Relaxed structures from a DFT study of cleavage through a sheet of Hf on Ru sites in the (0001) plane of Ru (P63/mmc); 3.95 Hf per nm² or 1 per 4 primitive cells of the plane, neutral cell, cut between atomic planes 2.13 Å apart

They can include metastable forms, forms that only their symmetry keeps from distorting, and reference structures, such as a clean host or a free molecule. Many lattices were held, and may come from another functional. Learned potentials proposed many of the starting structures, and made any amorphous part.

A slab (1 Hf and 31 Ru atoms), relaxed in r2SCAN with the first 8 atoms held:
32
Lattice="5.4084 0 0 2.7042 4.6838 0 0 0 27.4" pbc="T T F"
Ru 1.353 0.781 12.641
Ru 4.057 0.781 12.641
Ru 2.705 3.122 12.641
Ru 5.409 3.122 12.641
Ru 2.705 1.561 14.771
Ru 5.409 1.561 14.771
Ru 4.057 3.903 14.771
Ru 6.761 3.903 14.771
Ru 2.701 1.564 6.333
Ru 5.413 1.564 6.333
Ru 4.057 3.903 6.344
Ru 6.761 3.898 6.333
Ru 1.353 0.78 8.373
Ru 4.057 0.781 8.385
Ru 2.705 3.123 8.373
Ru 5.409 3.123 8.373
Ru 2.704 1.561 10.515
Ru 5.41 1.561 10.515
Ru 4.057 3.903 10.52
Ru 6.761 3.902 10.515
Ru 1.353 0.765 16.881
Ru 4.057 0.781 16.904
Ru 2.718 3.13 16.881
Ru 5.396 3.13 16.881
Ru 2.719 1.553 19.006
Ru 5.395 1.553 19.006
Ru 6.761 3.919 19.006
Ru 4.057 3.903 19.07
Ru 1.353 0.777 21.105
Ru 2.708 3.124 21.105
Ru 5.406 3.124 21.105
Hf 4.057 0.781 21.398

A periodic cell of the crystal with a sheet of the guest (HfRu31), relaxed in r2SCAN:
{"group": "P-6m2", "cell": {"a": 5.408, "c": 17.154}, "sites": [["Hf", "1c", "1/3", "2/3", 0], ["Ru", "1d", "1/3", "2/3", 0.5], ["Ru", "2g", 0, 0, 0.124], ["Ru", "2g", 0, 0, 0.376], ["Ru", "2h", "1/3", "2/3", 0.251], ["Ru", "3j", 0.3313, 0.1657, 0], ["Ru", "3k", 0.3326, 0.1663, 0.5], ["Ru", "6n", 0.0002, 0.5001, 0.3762], ["Ru", "6n", 0.3286, 0.1643, 0.2531], ["Ru", "6n", 0.5031, 0.0062, 0.1305]]}
